First-principles data

When HfTa2Sb (space group Cmcm) is calculated with r2SCAN+rVV10, the bulk modulus K is 168 GPa.

We ran r²SCAN on monoclinic Bi4Ga4In6O21Sc2 (space group Cm, #8) and found that its bulk modulus K is 127 GPa.

We ran r2SCAN+rVV10 on triclinic CuF4NO (space group P-1, #2) and found that its bulk modulus K is 28 GPa.

When hexagonal ordered In0.875Ga0.125Se (space group P6_3mc, #186) is calculated with r²SCAN, the bulk modulus K is 20 GPa.

When tetragonal BiLi3Te (space group P4/nmm, #129) is calculated with r2SCAN+rVV10, the bulk modulus K is 32 GPa.

We ran GGA-PBEsol on tetragonal AlPt2SbTi2 (space group I-42d, #122) and found that its bulk modulus K is 151 GPa.

We ran r²SCAN on hexagonal NaNbTe2 (space group P6_3/mmc, #194) and found that its bulk modulus K is 50 GPa.

When rhombohedral Al14GeTa2Zn3 (space group R-3m, #166) is calculated with r²SCAN, the bulk modulus K is 104 GPa.